Relaxed structures from a DFT study of the etch step *InCl + HCl(g) → *InCl-Cl + H (on 1 As) (HCl splitting its H-Cl bond; once the site has reacted with 1 HCl) on bare In0.5Ga0.5As(110)

They can include metastable forms, forms that only their symmetry keeps from distorting, and reference structures, such as a clean host or a free molecule. Many lattices were held, and may come from another functional. Learned potentials proposed many of the starting structures, and made any amorphous part.

A slab (30 As, 1 Cl, 15 Ga, 1 H and 15 In atoms), relaxed in r2SCAN+rVV10 with the first 24 atoms held:
62
Lattice="10.1604 0 0 -0.0606 14.3474 0 0 0 22.5" pbc="T T F"
As 9.29 2.441 6
As 2.495 7.223 6.001
As 5.863 12.005 6.002
As 2.868 0.101 6.187
As 6.235 4.884 6.186
As 9.6 9.665 6.185
In 0.324 0.246 6.726
In 3.692 5.027 6.726
In 7.057 9.808 6.729
Ga 7.025 2.679 6.833
Ga 0.23 7.46 6.834
Ga 3.598 12.243 6.835
As 5.894 1.146 8.337
In 0.028 3.471 8.277
As 9.26 5.927 8.338
In 3.393 8.253 8.278
As 2.467 10.711 8.339
In 6.761 13.036 8.279
Ga 3.418 1.101 8.382
Ga 6.785 5.884 8.382
Ga -0.008 10.668 8.379
As 2.648 3.445 8.492
As 6.013 8.226 8.495
As 9.381 13.01 8.493
As 5.922 4.771 10.445
As 9.299 9.562 10.449
As 2.483 14.318 10.41
In 6.834 2.305 10.502
As 9.46 2.267 10.531
Ga 3.437 4.685 10.488
As 2.671 7.042 10.524
In 0.042 7.094 10.492
Ga 6.814 9.468 10.495
As 6.049 11.836 10.542
In 3.429 11.871 10.475
Ga -0.005 14.255 10.499
As 2.511 3.54 12.489
As 5.904 8.323 12.501
As 9.287 13.13 12.51
In 3.461 1.113 12.59
Ga 0.042 3.417 12.605
As 9.435 5.781 12.628
Ga 3.434 8.21 12.579
As 2.612 10.538 12.583
Ga 6.825 13.017 12.596
As 6.082 1.024 12.676
In 6.81 5.861 12.702
In -0.024 10.654 12.731
Ga 0.313 7.371 14.14
Ga 3.811 11.966 14.093
Ga 7.127 2.643 14.178
In 3.656 5.056 14.254
In 7.063 9.816 14.295
As 2.468 13.963 14.571
In 10.009 0.121 14.665
As 9.465 2.662 14.822
As 2.663 7.395 14.784
As 6.074 12.173 14.83
As 6.12 4.687 14.988
As 9.53 9.428 15.009
H 3.289 0.247 15.717
Cl 9.201 13.132 16.497

A slab (30 As, 1 Cl, 15 Ga, 1 H and 15 In atoms), relaxed in r2SCAN+rVV10 with the first 24 atoms held:
62
Lattice="10.1604 0 0 -0.0606 14.3474 0 0 0 22.5" pbc="T T F"
As 9.29 2.441 6
As 2.495 7.223 6.001
As 5.863 12.005 6.002
As 2.868 0.101 6.187
As 6.235 4.884 6.186
As 9.6 9.665 6.185
In 0.324 0.246 6.726
In 3.692 5.027 6.726
In 7.057 9.808 6.729
Ga 7.025 2.679 6.833
Ga 0.23 7.46 6.834
Ga 3.598 12.243 6.835
As 5.894 1.146 8.337
In 0.028 3.471 8.277
As 9.26 5.927 8.338
In 3.393 8.253 8.278
As 2.467 10.711 8.339
In 6.761 13.036 8.279
Ga 3.418 1.101 8.382
Ga 6.785 5.884 8.382
Ga -0.008 10.668 8.379
As 2.648 3.445 8.492
As 6.013 8.226 8.495
As 9.381 13.01 8.493
As 5.931 4.753 10.434
As 9.293 9.536 10.433
As 2.5 14.343 10.444
In 6.842 2.289 10.508
As 9.468 2.269 10.534
Ga 3.449 4.671 10.495
As 2.689 7.049 10.544
In 0.059 7.074 10.495
Ga 6.82 9.474 10.48
As 6.032 11.831 10.523
In 3.405 11.889 10.483
Ga 0.015 14.258 10.49
As 2.53 3.5 12.483
As 5.909 8.291 12.471
Ga 6.887 13.107 12.467
As 9.325 13.148 12.501
Ga 0.062 3.4 12.625
As 9.447 5.771 12.632
Ga 3.434 8.221 12.619
As 2.589 10.559 12.603
In 3.403 1.031 12.742
As 6.052 1.041 12.685
In 6.817 5.819 12.691
In -0.042 10.658 12.683
Ga 0.343 7.347 14.139
Ga 7.172 2.613 14.196
In 3.673 5.014 14.245
Ga 3.41 12.202 14.157
In 7.161 9.616 14.3
As 5.856 11.908 14.411
In 0.078 0.083 14.642
As 9.5 2.607 14.818
As 2.685 7.361 14.801
As 6.14 4.667 14.985
As 9.61 9.436 15.024
As 2.648 14.257 15.036
H 6.317 12.733 15.585
Cl 9.016 13.088 16.293

A slab (30 As, 2 Cl, 15 Ga, 2 H and 15 In atoms), relaxed in r2SCAN+rVV10 with the first 24 atoms held:
64
Lattice="10.1604 0 0 -0.0606 14.3474 0 0 0 25" pbc="T T F"
As 9.29 2.441 6
As 2.495 7.223 6.001
As 5.863 12.005 6.002
As 2.868 0.101 6.187
As 6.235 4.884 6.186
As 9.6 9.665 6.185
In 0.324 0.246 6.726
In 3.692 5.027 6.726
In 7.057 9.808 6.729
Ga 7.025 2.679 6.833
Ga 0.23 7.46 6.834
Ga 3.598 12.243 6.835
As 5.894 1.146 8.337
In 0.028 3.471 8.277
As 9.26 5.927 8.338
In 3.393 8.253 8.278
As 2.467 10.711 8.339
In 6.761 13.036 8.279
Ga 3.418 1.101 8.382
Ga 6.785 5.884 8.382
Ga -0.008 10.668 8.379
As 2.648 3.445 8.492
As 6.013 8.226 8.495
As 9.381 13.01 8.493
As 5.935 4.767 10.445
As 9.287 9.528 10.418
As 2.486 14.325 10.417
In 6.852 2.296 10.503
As 9.477 2.267 10.528
Ga 3.448 4.666 10.504
As 2.674 7.034 10.525
In 0.052 7.064 10.494
Ga 6.798 9.494 10.48
In 3.429 11.881 10.478
Ga -0.004 14.265 10.497
As 6.049 11.854 10.559
As 2.52 3.535 12.508
As 5.908 8.276 12.455
As 9.279 13.179 12.526
In 3.525 1.122 12.58
As 9.422 5.698 12.595
Ga 3.435 8.214 12.561
As 2.637 10.557 12.62
In 0.007 10.736 12.586
Ga 6.809 13.091 12.597
As 6.127 1.091 12.679
Ga 0.045 3.319 12.661
In 6.785 5.787 12.75
Ga 0.459 7.12 14.092
Ga 3.785 12.046 14.134
In 3.721 4.985 14.305
In 6.786 9.895 14.255
Ga 7.007 2.428 14.616
As 9.302 9.152 14.579
As 2.476 14.034 14.58
In 10.009 0.107 14.745
As 2.719 7.367 14.798
As 9.465 2.631 14.873
As 6.06 12.262 14.888
As 6.164 4.716 15.046
H 3.335 0.304 15.706
H 9.948 9.897 15.722
Cl 6.238 1.214 16.31
Cl 9.354 12.767 16.345

A slab (30 As, 2 Cl, 15 Ga, 2 H and 15 In atoms), relaxed in r2SCAN+rVV10 with the first 24 atoms held:
64
Lattice="10.1604 0 0 -0.0606 14.3474 0 0 0 25" pbc="T T F"
As 9.29 2.441 6
As 2.495 7.223 6.001
As 5.863 12.005 6.002
As 2.868 0.101 6.187
As 6.235 4.884 6.186
As 9.6 9.665 6.185
In 0.324 0.246 6.726
In 3.692 5.027 6.726
In 7.057 9.808 6.729
Ga 7.025 2.679 6.833
Ga 0.23 7.46 6.834
Ga 3.598 12.243 6.835
As 5.894 1.146 8.337
In 0.028 3.471 8.277
As 9.26 5.927 8.338
In 3.393 8.253 8.278
As 2.467 10.711 8.339
In 6.761 13.036 8.279
Ga 3.418 1.101 8.382
Ga 6.785 5.884 8.382
Ga -0.008 10.668 8.379
As 2.648 3.445 8.492
As 6.013 8.226 8.495
As 9.381 13.01 8.493
As 5.928 4.763 10.441
As 9.299 9.549 10.448
As 2.486 14.3 10.392
In 6.87 2.306 10.484
As 9.489 2.254 10.535
Ga 3.44 4.721 10.47
In 0.047 7.082 10.496
As 2.674 7.072 10.533
Ga 6.815 9.469 10.496
As 6.05 11.834 10.547
In 3.433 11.851 10.495
Ga -0.006 14.232 10.513
In 3.537 1.195 12.468
As 2.52 3.578 12.464
As 5.9 8.313 12.497
As 9.264 13.081 12.516
As 6.129 1.016 12.649
Ga 0.054 3.392 12.62
As 9.436 5.751 12.627
Ga 3.429 8.236 12.602
As 2.631 10.572 12.622
Ga 6.792 12.977 12.635
In 6.812 5.856 12.695
In 0 10.615 12.73
Ga 0.321 7.342 14.129
Ga 7.133 2.625 14.176
In 3.678 5.058 14.249
In 7.049 9.793 14.301
Ga 3.688 11.919 14.351
As 2.578 14.116 14.449
In 0.003 0.104 14.571
As 9.469 2.603 14.846
As 2.663 7.383 14.796
As 6.053 12.137 14.86
As 6.141 4.676 14.988
As 9.515 9.383 14.995
H 3.256 0.398 15.676
Cl 2.494 11.158 16.449
H 1.298 11.918 16.4
Cl 9.904 12.84 16.496

A slab (30 As, 2 Cl, 15 Ga, 2 H and 15 In atoms), relaxed in r2SCAN+rVV10 with the first 24 atoms held:
64
Lattice="10.1604 0 0 -0.0606 14.3474 0 0 0 25" pbc="T T F"
As 9.29 2.441 6
As 2.495 7.223 6.001
As 5.863 12.005 6.002
As 2.868 0.101 6.187
As 6.235 4.884 6.186
As 9.6 9.665 6.185
In 0.324 0.246 6.726
In 3.692 5.027 6.726
In 7.057 9.808 6.729
Ga 7.025 2.679 6.833
Ga 0.23 7.46 6.834
Ga 3.598 12.243 6.835
As 5.894 1.146 8.337
In 0.028 3.471 8.277
As 9.26 5.927 8.338
In 3.393 8.253 8.278
As 2.467 10.711 8.339
In 6.761 13.036 8.279
Ga 3.418 1.101 8.382
Ga 6.785 5.884 8.382
Ga -0.008 10.668 8.379
As 2.648 3.445 8.492
As 6.013 8.226 8.495
As 9.381 13.01 8.493
As 5.933 4.766 10.449
As 9.292 9.539 10.426
As 2.48 14.313 10.405
In 6.847 2.295 10.504
As 9.471 2.266 10.534
Ga 3.446 4.695 10.479
In 0.061 7.081 10.491
As 2.692 7.053 10.535
Ga 6.81 9.472 10.496
As 6.051 11.839 10.549
In 3.438 11.873 10.472
Ga -0.012 14.249 10.504
As 2.519 3.538 12.468
As 5.941 8.335 12.53
As 9.261 13.118 12.504
In 3.481 1.123 12.565
Ga 0.053 3.402 12.616
As 9.445 5.77 12.629
Ga 3.457 8.224 12.597
As 2.626 10.544 12.56
Ga 6.794 12.995 12.633
As 6.092 1.017 12.678
In 6.818 5.86 12.705
In 0 10.658 12.659
Ga 0.378 7.34 14.114
Ga 7.138 2.63 14.186
In 3.681 5.023 14.235
In 7.071 9.863 14.332
Ga 3.678 11.881 14.277
As 2.473 14.016 14.53
In 10.034 0.092 14.651
As 9.473 2.631 14.828
As 2.704 7.359 14.791
As 9.578 9.411 14.939
As 6.014 12.173 14.872
As 6.138 4.677 14.992
H 3.225 0.279 15.729
H 1.26 10.429 15.84
Cl 2.447 10.813 16.366
Cl 9.261 13.013 16.442

A slab (30 As, 2 Cl, 15 Ga, 2 H and 15 In atoms), relaxed in r2SCAN+rVV10 with the first 24 atoms held:
64
Lattice="10.1604 0 0 -0.0606 14.3474 0 0 0 25" pbc="T T F"
As 9.29 2.441 6
As 2.495 7.223 6.001
As 5.863 12.005 6.002
As 2.868 0.101 6.187
As 6.235 4.884 6.186
As 9.6 9.665 6.185
In 0.324 0.246 6.726
In 3.692 5.027 6.726
In 7.057 9.808 6.729
Ga 7.025 2.679 6.833
Ga 0.23 7.46 6.834
Ga 3.598 12.243 6.835
As 5.894 1.146 8.337
In 0.028 3.471 8.277
As 9.26 5.927 8.338
In 3.393 8.253 8.278
As 2.467 10.711 8.339
In 6.761 13.036 8.279
Ga 3.418 1.101 8.382
Ga 6.785 5.884 8.382
Ga -0.008 10.668 8.379
As 2.648 3.445 8.492
As 6.013 8.226 8.495
As 9.381 13.01 8.493
As 5.932 4.76 10.441
As 9.291 9.527 10.42
As 2.485 14.33 10.419
In 6.851 2.299 10.502
Ga 3.446 4.668 10.503
As 2.67 7.029 10.521
In 0.044 7.056 10.511
Ga 6.804 9.474 10.485
As 6.051 11.842 10.545
In 3.435 11.888 10.462
Ga -0.004 14.286 10.487
As 9.477 2.297 10.554
As 5.91 8.264 12.449
As 2.523 3.549 12.524
As 9.25 13.102 12.47
In 3.531 1.137 12.57
Ga 3.444 8.2 12.561
As 2.63 10.536 12.568
In -0.007 10.647 12.645
Ga 6.769 13.066 12.595
As 6.128 1.078 12.674
Ga 0.049 3.407 12.677
In 6.787 5.786 12.74
As 9.427 5.787 12.678
Ga 3.822 11.945 14.098
Ga 0.38 7.361 14.154
In 6.989 9.801 14.213
In 3.701 5.037 14.312
In 10.13 0.195 14.466
Ga 6.977 2.416 14.614
As 2.524 13.966 14.555
As 2.707 7.413 14.792
As 6.077 12.151 14.833
As 9.451 2.637 14.884
As 9.469 9.435 14.908
As 6.15 4.707 15.037
H 3.301 0.273 15.713
H 9.672 11.403 15.853
Cl 6.291 1.177 16.33
Cl 9.461 12.619 16.445
